According to ωB97X-D3(BJ), gaseous AlH3(CO)⁺ (doublet, in loosely held pieces, cation of: carbonyltrihydridoaluminium) has a zero-point energy of 0.752 eV, a smallest harmonic wavenumber of 186 1/cm and a highest normal-mode frequency (harmonic) of 4110 1/cm.

At the ωB97X-D3(BJ) level, gaseous AlCl2(OSiMe3) (name: dichloro(trimethylsiloxo)aluminium) shows a zero-point energy of 3.264 eV.

At the ωB97X-D3(BJ) level, gaseous Ge(OMe)3 (name: trimethoxogermanium) shows a zero-point energy of 3.432 eV.

According to ωB97X-D3(BJ), gaseous WCl4(OH)⁻ (triplet, anion of: tetrachloro(hydroxo)tungsten) has a zero-point energy of 0.518 eV, a smallest harmonic wavenumber of 78 1/cm and a highest normal-mode frequency (harmonic) of 3764 1/cm.

At the ωB97X-D3(BJ) level, gaseous Mo(C6H6)(CO) (name: (benzene)(carbonyl)molybdenum) shows a zero-point energy of 3.018 eV.

According to ωB97X-D3(BJ), gaseous Ru(CO)4(PH3)⁻ (doublet, anion of: tetracarbonyl(phosphine)ruthenium) (remark: the ion is at best metastable) has a zero-point energy of 1.598 eV.

According to ωB97X-D3(BJ), gaseous SnCl2(NEt2) (name: dichloro(diethylamido)tin) has a zero-point energy of 3.832 eV.

At the ωB97X-D3(BJ) level, gaseous XeF2⁺ (doublet, cation of: xenon difluoride) shows a zero-point energy of 0.081 eV.